Cs2Pt3S4 in Fmmm, no. 69 by PBE → E_f -0.76 eV per atom
Sr3Ca3Nb2O8 in Fmmm, no. 69 by PBEsol → E_f -2.36 eV per atom
tetragonal tin(II) oxide by MACE-MPA-0 (machine-learned potential) (remark: doubtful: it includes the strain energy of another functional's geometry) → E_f -1.39 eV per atom; vs experiment: formation enthalpy -280.7 kJ/mol (298 K)
HfTi2Nb2C2N3 in Imm2, no. 44 by r2SCAN+rVV10 (remark: doubtful: it includes the strain energy of another functional's geometry) → E_f -1.36 eV per atom
Zn3CdCl6Br2 in P3m1, no. 156 by PET-MAD-S 1.6+D3(BJ) (machine-learned potential) → E_f -1.33 eV per atom
Cs4Pb2SnGeI12 in Pm, no. 6 by SevenNet-0 (machine-learned potential) → E_f -1.13 eV per atom
CoCuGe2 in Pmn2_1, no. 31 by WC (remark: doubtful: it includes the strain energy of another functional's geometry) → E_f -0.11 eV per atom
Ga3TeSe2 in Cm by PBE+D3(BJ) → E_f -0.47 eV per atom